{"compound": "Al2SnSi2", "space_group": "Amm2", "method": "r²SCAN", "calculated band gap [eV]": 0.00}
{"compound": "Hf2NiGe", "space_group": "P21/m", "method": "r²SCAN", "net magnetization [μB/atom]": 0.00}
{"compound": "Co2GeSi", "space_group": "P21", "system": "(100) surface, ISPIN = 1", "method": "r²SCAN", "surface energy γ [J m-2]": 1.59}
{"compound": "MnCuBi", "space_group": "P4/nmm", "method": "r²SCAN", "B0 [GPa]": 60}
{"compound": "Th2SbN", "space_group": "P4/nmm", "method": "r²SCAN", "volumetric mass density [g cm⁻³]": 10.03, "energy above the convex hull of competing phases [meV atom⁻¹]": 73, "cohesive energy Ec [eV atom⁻¹]": 6.16, "DOS(EF) [per eV per atom]": 0.51}
{"compound": "GeSe3S", "space_group": "Ama2", "method": "r²SCAN", "formation enthalpy [eV atom⁻¹]": -0.18}
{"compound": "MoMnRh6", "space_group": "P-6m2", "system": "(10-11) surface", "method": "r2SCAN+rVV10", "surface energy γ [J m-2]": 3.03}
{"compound": "LiTiO2", "space_group": "Fd-3m", "method": "r²SCAN", "volumetric mass density [g cm⁻³]": 4.00, "energy above the convex hull of competing phases [meV atom⁻¹]": 38, "cohesive energy Ec [eV atom⁻¹]": 5.82, "DOS(EF) [per eV per atom]": 0.42, "measured": "LiTiO2 (Fm-3m): density 3.8 g/cm³ (powder, cubic, disordered Li and Ti)"}